Simulation summary

| Compound | Symmetry | Functional | Result |
|---|---|---|---|
| I3OP | Pnma | PBE+D3 | formation energy -0.48 eV/atom |
| Rh2Ta | Pnma | GGA-PBE | density 13.99 g/cm³; energy above competing phases -12 meV/atom; cohesive energy 7.11 eV/atom; states at Fermi level 0.62 per eV per atom |
| CuFeO4Pb2 | C2/c | r²SCAN | largest atomic moment 3.82 μB; magnetisation 0.00 T; lead of parallel spins over the best other order -170 meV per magnetic atom |
| NaRbS3 | Cmc21 | r2SCAN+rVV10 | density 2.52 g/cm³; energy above competing phases 22 meV/atom; cohesive energy 3.12 eV/atom |